Calculated properties

| Crystal | Case | Method | Remark | Log10 of an upper bound on the total one-step unimolecular decomposition rate in s⁻¹ (100 °C) | Log10 of an upper bound on the total one-step unimolecular decomposition rate in s⁻¹ (200 °C) | Log10 of an upper bound on the total one-step unimolecular decomposition rate in s⁻¹ (300 °C) | Log10 of an upper bound on the total one-step unimolecular decomposition rate in s⁻¹ (400 °C) | Temperature at which an upper bound on the total one-step unimolecular decomposition rate reaches 0.01 s⁻¹ [°C] |
|---|---|---|---|---|---|---|---|---|
| gaseous cyclo[C(CH(CH3)2)CH2CH2CH(CH3)CH2CH] | 10 Pa in 100 Pa N$_2$ | unimolecular rate theory on PBE0-D3(BJ) | the same calculation in ωB97M-V missed its lab check on main-group rates; faster routes may be missing | -21.7 | -13.3 | -7.6 | -3.5 | 450 |